First-principles data

At the r2SCAN level, the (101̄1) facet of Ti₆ON in P3̄1c shows a work function of 3.2 eV.

According to r2SCAN+rVV10, YMnIr in Pnma has a bulk modulus B of 120 GPa.

At the the study of doping limits (r2SCAN+rVV10, against HSE06's band edges) level, KPt₂Se₃ in R3̄m shows an n-type doping limit below the CBM of -0.24 eV and a lowest Fermi level attainable by p-type doping, referenced to the VBM of -0.21 eV.

According to r2SCAN, a neutral La vacancy in La2Pt4In3 in C2/m (La-rich) has an energy of formation of 4.3 eV.

According to the study of a defect (r2SCAN, against HSE06's band edges), a Coᵢ center in PdSi₆₄ in P4̄3m has a defect formation enthalpy at mid-gap EF under the growth conditions most favourable to the defect of 2.41 eV and a midgap interstitial formation energy E_form relative to the elemental phase of 1.20 eV.

According to LDA, B27 titanium monosilicide has a total magnetic moment per atom of 0.0 μB/atom.

According to r2SCAN+rVV10, the (1 1 2) facet of La₂Ni₂Ir in Immm (no spin) has a surface energy γ of 1.4 J/m².

At the r2SCAN level, HoMn₂Ge₂ in I4/mmm (remark: 4f moments left out) shows a total magnetic moment per atom of 0.0 μB/atom.

According to HSE06, CdZn2Se3 in Cc has a calculated min. direct gap of 2.07 eV and a calculated band gap including spin-orbit coupling of 1.93 eV.

At the r2SCAN level, the (1 1 0) facet of Mg₄ZnAl₃Cr₄S₁₆ in P2/m shows a surface energy γ of 0.5 J/m².

According to r2SCAN, interstitial O in Lu7Pd2Te2 in Imm2 has an Eb of one added O atom of 5.89 eV, a volume occupied by a single inserted O atom of 6.2 Å^3 and a change in total magnetization of the cell upon insertion of one O atom of 1.66 μ_B.

According to RPA on RPBE's orbitals, for r2SCAN's lowest face, ScRuAl in I4mm has a RPA surface energy of 1.58 J/m².

At the r2SCAN level, the (2 0 1) facet of zinc metavanadate (ZnV₂O₆) in C2/m shows a r2SCAN E_ads(H₂, molecular) of -0.13 eV.

According to r2SCAN, Ni₃Te₂ in P2₁/m has an elastic shear modulus of 37 GPa and a modulus of elasticity of 97 GPa.

According to HSE06, K₂SnTe₂ in Cmc2₁ has a calculated min. direct gap of 1.76 eV and a calculated band gap including spin-orbit coupling of 1.55 eV.

According to HSE06 with spin-orbit coupling, Ba₃In₂Sb₄ in Pnnm has an Eg,dir − Eg (HSE06+SOC) of 0.00 eV and a SOC-induced band gap narrowing (HSE06) of 0.20 eV.